Simulation summary

formula & system & method & remark & lower estimate of log10 of the relative uptake rate, Ru(0001) vs. HfO$_{2}$, at T = 150 °C & lower estimate of log10 of the relative uptake rate, Ru(0001) vs. HfO$_{2}$, at T = 250 °C & upper bound for the uptake rate on Ru(0001) relative to that on HfO$_{2}$, as log10, at 150 °C & upper bound for the uptake rate on Ru(0001) relative to that on HfO$_{2}$, as log10, at 250 °C \\
\hline
clean Ru(0001) vs. amorphous HfO$_{2}$ with 6.7 OH/nm² & initial uptake of tetrakis(tert-butoxo)hafnium after the inhibitor acetylacetone (enol) (100 Pa; a full layer wherever it stays), precursor at 10 Pa & transition-state theory on rev-vdW-DF2//r2SCAN+rVV10 (no better than guessing on published processes) & this method missed its lab check on sticking probabilities; first steps on ideal surfaces, not a film's selectivity; one patch of a glass that a learned potential made; the limits are for a further step that takes 1 s or no time; this approach missed its lab check on selectivity; uptake on HfO2 may be too low & 32.8 & 27.4 & 42.0 & 34.8 \\